When RbKGaF5 (space group Pmmm) is calculated with GGA-PBEsol, the formation enthalpy is -2.80 eV atom⁻¹.

When Pb4SeS2Te (space group Cmmm) is calculated with r²SCAN, the formation enthalpy is -0.60 eV atom⁻¹.

When Mg2GaPN4 (space group Pmn21) is calculated with r²SCAN, the formation enthalpy is -0.97 eV atom⁻¹.

When MgCdZn5O7 (space group R3m) is calculated with SCAN+rVV10 (remark: doubtful: it includes the strain energy of another functional's geometry), the formation enthalpy is -1.76 eV atom⁻¹.

When LaPdIn3 (space group I4mm) is calculated with HSE (remark: doubtful: it includes the strain energy of another functional's geometry), the formation enthalpy is -0.72 eV atom⁻¹.

We ran r²SCAN on SrMgHfPt2 (space group I-4m2) and found that its formation enthalpy is -0.89 eV atom⁻¹.

We ran MACE-MPA-0 (machine-learned potential) on AgAlSe2 (silver aluminium diselenide) (space group R-3m) and found that its formation enthalpy is -0.51 eV atom⁻¹.

We ran HSE on HfAuAl (space group F-43m) and found that its formation enthalpy is -0.59 eV atom⁻¹.

We ran SCAN+rVV10 on WZr3Se4Te4 (space group P3m1) and found that its formation enthalpy is -0.77 eV atom⁻¹.

When FrAgHgS2 (space group I-4m2) is calculated with PET-MAD-S 1.6+D3(BJ) (machine-learned potential), the formation enthalpy is -0.62 eV atom⁻¹.

We ran r2SCAN+D3(BJ)-ATM on Li3TaO4 (trilithium tantalate) (space group C2/m) and found that its formation enthalpy is -2.69 eV atom⁻¹.

When Pd2Ag3 (space group C2/m) is calculated with RPA@r2SCAN, the formation enthalpy is -0.08 eV atom⁻¹.

We ran r2SCAN+D3(BJ) on Cs6OPo2 (space group P-3m1) and found that its formation enthalpy is -1.20 eV atom⁻¹.

When Sc4Se3SCl4 (space group Fmm2) is calculated with r2SCAN+D3(BJ), the formation enthalpy is -2.25 eV atom⁻¹.

When FeAuNi (space group I4mm) is calculated with HSE, the formation enthalpy is -0.05 eV atom⁻¹.

When ScIn2Te2S2 (space group Cm) is calculated with TM (remark: doubtful: it includes the strain energy of another functional's geometry), the formation enthalpy is -0.80 eV atom⁻¹.

When SrLaAgAl (space group F-43m) is calculated with GGA-PBEsol, the formation enthalpy is -0.20 eV atom⁻¹.

When ScIrCu (space group Cmcm) is calculated with LDA, the formation enthalpy is -0.53 eV atom⁻¹.

We ran r²SCAN on ordered Zn0.25Cd0.75S (space group I-42m) and found that its formation enthalpy is -0.86 eV atom⁻¹.

We ran optB88-vdW on ordered Au2Te0.5Se2.5 (space group I4/m) (remark: doubtful: it includes the strain energy of another functional's geometry) and found that its formation enthalpy is 0.09 eV atom⁻¹.

We ran HSE on HgMg3S3Te (space group R3m) (remark: doubtful: it includes the strain energy of another functional's geometry) and found that its formation enthalpy is -1.14 eV atom⁻¹.

We ran LDA on MgScPtZn (space group F-43m) and found that its formation enthalpy is -0.73 eV atom⁻¹.

We ran GGA-PBEsol on SrZrTeO6 (space group P312) and found that its formation enthalpy is -2.39 eV atom⁻¹.

We ran r2SCAN+rVV10 on Rb4RhO4 (space group C2/m) and found that its formation enthalpy is -1.33 eV atom⁻¹.

When Y4Si2N (space group I4/mmm) is calculated with HSE (remark: doubtful: it includes the strain energy of another functional's geometry), the formation enthalpy is -1.02 eV atom⁻¹.

When Mg2ScWSO5 (space group P1) is calculated with GGA-PBEsol, the formation enthalpy is -2.37 eV atom⁻¹.

We ran MACE-MPA-0 (machine-learned potential) on KGeTaO5 (space group C2/c) and found that its formation enthalpy is -2.45 eV atom⁻¹.

When IrNiSi2 (space group Pmm2) is calculated with GGA-PBEsol, the formation enthalpy is -0.59 eV atom⁻¹.

When Be2CdZn2Te5 (space group I-4m2) is calculated with r2SCAN+D4, the formation enthalpy is -0.48 eV atom⁻¹.

We ran HSE on Mg3La3Cu2AuZn3 (space group Imm2) and found that its formation enthalpy is -0.36 eV atom⁻¹.

We ran rSCAN on RbCsSc2Se4 (space group P-6m2) (remark: doubtful: it includes the strain energy of another functional's geometry) and found that its formation enthalpy is -1.83 eV atom⁻¹.

We ran r²SCAN on MoRh (space group R-3m) and found that its formation enthalpy is -0.01 eV atom⁻¹.